| Compound | Symmetry | Case | Theory | Remark | Result |
|---|---|---|---|---|---|
| gas-phase reaction Hf(vinyl)(NMe2)3 → Hf(NMe2)3 + vinyl | - | - | a collision-limit estimate on CCSD(T)//PBE0-D3(BJ) | not checked against measurements | log₁₀ of the upper-bound high-pressure-limit rate coefficient in s⁻¹ at 200 °C -22.2; log₁₀ of the upper-bound high-pressure-limit rate coefficient in s⁻¹ at 300 °C -15.0; log₁₀ of the upper-bound high-pressure-limit rate coefficient in s⁻¹ at 400 °C -10.0 |
| MnP-type NiSi | Pnma | substitutional indium impurity at the nickel site | RPBE | not checked against measurements | minimum principal component of the elastic dipole tensor (positive = expansive) 12.7 eV; median of the three elastic dipole tensor eigenvalues (positive when the crystal tends to expand) 17.7 eV; largest principal value of the elastic dipole tensor (positive for lattice expansion) 18.6 eV |